Simulation summary

RPBE//rev-vdW-DF2 run on dissociation of adsorbed cyclo[CH(CH2CH3)CH2CH2CH2CH2CH2] into cyclo[C(CH2CH3)CH2CH2CH2CH2CH2]* and H* on Ru(0001) finished: TS energy vs. gas-phase reactant = 1.85 eV
r2SCAN+rVV10//rev-vdW-DF2 run on bond-breaking step CH3OH* → CH3O* + H* on fluorine-precovered molybdenum (110), 7.1 F nm⁻², slab cell with a surface area of 1.12 nm² (remark: the same calculation in rev-vdW-DF2 missed its lab check on clean surfaces' barriers; the barrier may be too high, as the path starts above the reactants' lowest state; the layer rearranges into a higher form than its reference, and a lower one may exist; any barrier to entering the layer is left out) finished: TS energy vs. gas-phase reactant = -0.49 eV